According to r2SCAN meta-GGA, a neutral niobium vacancy defect (VNb) in Nb₂WMo in P4/mmm, #123 (32-atom cell, from the pure elements) has an energy of formation of 4.97 eV.

At the HSEsol level, phosphorus replacing aluminum (PAl) (site 1 of 3) in Al₄CO₄ in Cmc2₁, #36 (6.25% P) shows a calculated width of the largest electronic gap close to EF of 2.550 eV and a calculated occupied-unoccupied gap of 2.550 eV.

According to DFT-LDA, the (100) surface of Nb2Ni in I4/mcm (9.2 Å film) has a density of states within about 0.2 eV of the Fermi energy of 1.256 states/eV per atom.

According to HSE06 hybrid DFT, the (100) surface of ErIr₂Si₂ in I4/mmm, #139 (4.0 Å film) has a spin polarisation of the electronic states near the Fermi level of 7.59 % and a maximum atom-resolved spin moment of 3.025 μB.

According to r2SCAN meta-GGA, the (100) surface of CaMgBi in I4/mmm, #139 (9.0 Å film) has a density of states within about 0.2 eV of the Fermi energy of 0.321 states/eV per atom.

At the DFT-LDA level, the (001) surface of ZrSnO₄ in C2/c, #15 (7.6 Å film) shows an IP of 6.91 eV.

At the r2SCAN+D3(BJ) level, a 2D slab of InSiTe₃ in C2/m, #12 (1 layer) shows an E_f of -0.22 eV per atom.

At the mTASK level, the (110) surface of ScIrCoSn in F-43m, #216 (8.9 Å film) shows a density of states within about 0.2 eV of the Fermi energy of 0.323 states/eV per atom, a spin polarisation of the electronic states near the Fermi level of 4.73 % and a maximum atom-resolved spin moment of 1.768 μB.